WRu5Al4 in P4/mmm by BEEF-vdW => average volume per atom 13.9 Å³/atom
TiNbC in #160 by PET-OMAD-S (machine-learned potential) (remark: without LO-TO splitting) => highest-frequency Γ mode without LO–TO splitting 672 cm-1
Cu2SO in #69 by r2SCAN meta-GGA => average volume per atom 14.2 Å³/atom
LiRuF6 in #149, +1.2% biaxial strain in the (0001) plane by r2SCAN-L => maximum local spin moment 2.082 Bohr magnetons, strain energy -0.097 meV per atom, mean in-plane stress σ∥ (positive = tensile) 0.796 GPa